DFT results

Crystal & Space group & System & Functional & Defect formation energy [eV] \\
\hline
Cu$_2$LaSb$_2$S$_2$O$_4$ & I4/mmm, #139 & neutral copper vacancy, 44-atom cell, from the pure elements & rVV10 & 0.78 \\